1. CsLaS2 [R-3m]: HSE06 computed energy band gap 3.3 eV
2. Cs2BeGeO4 [F-43m]: r2SCAN theoretical density 5.49 g/cm3, energy relative to competing phases 69 meV/atom, E_coh 4.65 eV atom⁻¹